Calculated properties

formula & space group & case & theory & volume [Å³/atom] \\
\hline
Ga3AlN2P2 & Cm & -0.75% uniaxial strain along [010] & DFT (PBEsol) & 15.1 \\
FrRb₃Br₄ & Cmmm & - & HSE06 hybrid DFT & 45.1 \\
V₂NbFe & P4/mmm & - & MACE-MPA-0 (machine-learned potential) & 14.0 \\
Rb₂Li₂ThO₄ & C2/m & under biaxial strain of +0.75% in the (010) plane & rMS-RPBEl & 17.3 \\
BeAt₂ & C2/c & - & HSE06+D3 & 39.4 \\
Hg₂Zn₂SSe₃ & R3m & - & r²SCAN+rVV10 & 24.7 \\
Mg₂Zn₃Se₃TeS & Cm & - & DFT (PBEsol) & 24.2 \\
ZrSnPt₃Se₁₀ & P3m1 & - & rVV10 & 23.7 \\
Mg₃Ga & Pm3̄m & - & DFT-LDA & 19.2 \\
WMoRh₆ & P6̄m2 & - & DFT (PBEsol) & 13.8 \\
CdWN₂ & P6₃/mmc & - & DFT (PBEsol) & 11.3 \\
YZn₂Ge & P4/mmm & under biaxial strain of +1.6% in the (001) plane & r2SCAN meta-GGA & 19.1 \\